First-principles data

HfZr3Fe6Al2 (P3m1, no. 156); r²SCAN; atomic volume 15.2 Å^3/atom
BeAu2O3(OH)F (Cmcm); r2SCAN+rVV10; shear elastic modulus 26 GPa; tensile modulus 71 GPa
ZrTi3C2 (P-3m1, no. 164); r²SCAN; formation enthalpy -0.67 eV/atom
K7AsS2 (P63/mmc, no. 194), (0001) surface; HSE06, as a correction to r2SCAN+rVV10; HSE06 ionization potential 2.03 eV; electron affinity χ of the lowest-energy surface calculated with HSE06 0.97 eV